Calculated properties

According to r2SCAN-D4//ωB97X-D3(BJ), the gas-phase dissociative electron attachment e⁻ + MoCpMe(CO)3 → MoMe(CO)3⁻ + Cp (remark: not checked against measurements) has a thermochemical threshold at 0 K of 1.04 eV.

According to B2GP-PLYP-D3(BJ)//ωB97X-D3(BJ), the GeF$_{2}$Cl⁻ + Cl dissociation channel of electron attachment to an isolated GeF$_{2}$Cl$_{2}$ molecule (remark: not checked against measurements) has a thermochemical threshold at 0 K of 0.13 eV.

At the r2SCAN-D4//ωB97X-D3(BJ) level, the CuCl⁺ + F + 2e⁻ channel in electron ionization of gaseous CuFCl (remark: not checked against measurements; an electronic state is unsure) shows a thermochemical threshold at 0 K of 13.64 eV.

At the ωB97M-V//ωB97X-D3(BJ) level, the gas-phase ion-pair formation e⁻ + Ru(allyl)2(CO)2 → Ru(allyl)2(CO)⁻ + CO⁺ + e⁻ (remark: not checked against measurements) shows a thermochemical threshold at 0 K of 14.93 eV.

According to CCSD(T)//ωB97X-D3(BJ), the gas-phase dissociative ionization e⁻ + WH → W⁺ + H + 2 e⁻ (remark: not checked against measurements; includes a large, rough spin-orbit shift) has a thermochemical threshold at 0 K of 10.44 eV.

According to B2GP-PLYP-D3(BJ)//ωB97X-D3(BJ), the gas-phase dissociative ionization e⁻ + MoCp2F2 → MoCp2F⁺ + F + 2 e⁻ (remark: not checked against measurements) has a thermochemical threshold at 0 K of 9.96 eV.

At the B2GP-PLYP-D3(BJ)//ωB97X-D3(BJ) level, the gas-phase dissociative electron attachment e⁻ + InEt(hmds) → InEt + hmds⁻ (hmds: bis(trimethylsilyl)amido) (remark: not checked against measurements) shows a thermochemical threshold at 0 K of -0.40 eV.

According to CCSD(T)//ωB97X-D3(BJ), the reaction SnHI$_{2}$(g) + e⁻ → SnI$_{2}$⁺(g, rearranged) + H⁻(g) + e⁻ (remark: not checked against measurements) has a thermochemical threshold at 0 K of 9.22 eV.

At the B2GP-PLYP-D3(BJ)//ωB97X-D3(BJ) level, the gas-phase dissociative electron attachment e⁻ + TiCl3(NEtMe) → TiCl2(NEtMe) + Cl⁻ (remark: not checked against measurements) shows a thermochemical threshold at 0 K of 0.86 eV.

According to r2SCAN-D4//ωB97X-D3(BJ), the gas-phase ion-pair formation e⁻ + ZrF4(thf) → ZrF4⁻ + THF⁺ + e⁻ (thf: tetrahydrofuran) (remark: not checked against measurements) has a thermochemical threshold at 0 K of 9.31 eV.

At the ωB97M-V//ωB97X-D3(BJ) level, the gas-phase dissociative electron attachment e⁻ + CrO2H(OiPr) → Cr(O)H(OiPr)⁻ + O (remark: not checked against measurements; the double hybrid and the other functionals disagree) shows a thermochemical threshold at 0 K of 2.59 eV.

According to r2SCAN-D4//ωB97X-D3(BJ), the gas-phase dissociative electron attachment e⁻ + GeH2(NMe2) → GeH2 + NMe2⁻ (remark: not checked against measurements) has a thermochemical threshold at 0 K of 1.75 eV.

At the B2GP-PLYP-D3(BJ)//ωB97X-D3(BJ) level, the gas-phase electron-impact dissociative ionization CHF$_{2}$Cl + e⁻ → H⁺ + CF$_{2}$Cl + 2e⁻ (remark: this method's mean absolute error is over its lab check's limit) shows a thermochemical threshold at 0 K of 17.79 eV.

At the ωB97M-V//ωB97X-D3(BJ) level, the GaClBr⁻ + Br dissociation channel of electron attachment to an isolated GaClBr$_{2}$ molecule (remark: not checked against measurements) shows a thermochemical threshold at 0 K of 0.29 eV.

According to B2GP-PLYP-D3(BJ)//ωB97X-D3(BJ), the dissociative (e,2e) ionization of gas-phase Pt(O$_{2}$CH) to Pt⁺ and neutral O$_{2}$CH (remark: not checked against measurements; includes a large, rough spin-orbit shift) has a thermochemical threshold at 0 K of 12.06 eV.

According to CCSD(T)//ωB97X-D3(BJ), the gas-phase ion-pair formation e⁻ + SnH3(OH) → SnH3⁺ + OH⁻ + e⁻ (remark: not checked against measurements) has a thermochemical threshold at 0 K of 9.73 eV.

According to PBE0-D3(BJ)//ωB97X-D3(BJ), the gas-phase dissociative electron attachment e⁻ + Si(vinyl)F → SiF + C2H3⁻ (remark: not checked against measurements) has a thermochemical threshold at 0 K of 3.04 eV.

According to CCSD(T)//ωB97X-D3(BJ), the polar dissociation of an isolated RuOF₄ molecule to RuF₄⁻ and O⁺ by electron impact (remark: not checked against measurements; a large triples correction) has a thermochemical threshold at 0 K of 12.54 eV.

According to ωB97M-V//ωB97X-D3(BJ), the gas-phase dissociative ionization e⁻ + AlH(NHMe) → AlH⁺ + NHMe + 2 e⁻ (remark: not checked against measurements) has a thermochemical threshold at 0 K of 10.79 eV.

At the CCSD(T)//ωB97X-D3(BJ) level, the gas-phase dissociative ionization e⁻ + Si(SiH3)Cl2 → Si(SiH3)Cl⁺ + Cl + 2 e⁻ (remark: not checked against measurements) shows a thermochemical threshold at 0 K of 11.69 eV.

At the PBE0-D3(BJ)//ωB97X-D3(BJ) level, the HOPO$_{2}$OH⁻ + H dissociation channel of electron attachment to an isolated H$_{3}$PO$_{4}$ molecule (parent molecule: phosphoric acid) (remark: not checked against measurements) shows a thermochemical threshold at 0 K of 0.63 eV.

According to r2SCAN-D4//ωB97X-D3(BJ), the gas-phase dissociative electron attachment e⁻ + PH2(OEt) → PH(OEt) + H⁻ (remark: not checked against measurements) has a thermochemical threshold at 0 K of 2.48 eV.

At the ωB97M-V//ωB97X-D3(BJ) level, the gas-phase dissociative ionization e⁻ + SiMe2I2 → SiMeI2 + CH3⁺ + 2 e⁻ (remark: not checked against measurements) shows a thermochemical threshold at 0 K of 13.59 eV.

According to PBE0-D3(BJ)//ωB97X-D3(BJ), the gas-phase dissociative electron attachment e⁻ + MoCpMe2 → MoMe2 + Cp⁻ (remark: not checked against measurements; a ground state's spin is unsure) has a thermochemical threshold at 0 K of 1.45 eV.

According to PBE0-D3(BJ)//ωB97X-D3(BJ), the gas-phase dissociative electron attachment e⁻ + BH2(tBu) → BH(tBu)⁻ + H (remark: not checked against measurements; a ground state's spin is unsure) has a thermochemical threshold at 0 K of 4.20 eV.

At the PBE0-D3(BJ)//ωB97X-D3(BJ) level, the gas-phase dissociative electron attachment e⁻ + SnCl3(OtBu) → SnCl3 + OtBu⁻ (remark: not checked against measurements) shows a thermochemical threshold at 0 K of 1.33 eV.

According to r2SCAN-D4//ωB97X-D3(BJ), the gas-phase dissociative ionization e⁻ + Ru(CO)3(N2) → Ru(CO)2(N2)⁺ + CO + 2 e⁻ (remark: not checked against measurements) has a thermochemical threshold at 0 K of 9.40 eV.

At the r2SCAN-D4//ωB97X-D3(BJ) level, the gas-phase dissociative electron attachment e⁻ + Mg(NH2)(NEtMe) → Mg(NH2)⁻ + NEtMe (remark: not checked against measurements) shows a thermochemical threshold at 0 K of 1.77 eV.

At the B2GP-PLYP-D3(BJ)//ωB97X-D3(BJ) level, the gas-phase dissociative ionization e⁻ + MoCp2H → MoCp2 + H⁺ + 2 e⁻ (remark: not checked against measurements) shows a thermochemical threshold at 0 K of 16.30 eV.

According to B2GP-PLYP-D3(BJ)//ωB97X-D3(BJ), the gas-phase ion-pair formation e⁻ + MgH(OEt) → Mg(OEt)⁺ + H⁻ + e⁻ (remark: not checked against measurements) has a thermochemical threshold at 0 K of 9.66 eV.

According to PBE0-D3(BJ)//ωB97X-D3(BJ), the electron-attachment-induced cleavage of vapor-phase NiHCl into neutral NiCl and the atomic hydrogen anion (remark: not checked against measurements) has a thermochemical threshold at 0 K of 1.82 eV.

According to ωB97M-V//ωB97X-D3(BJ), the gas-phase electron-impact dissociative ionization TeOF$_{2}$ + e⁻ → F⁺ + TeOF + 2e⁻ (remark: not checked against measurements) has a thermochemical threshold at 0 K of 21.50 eV.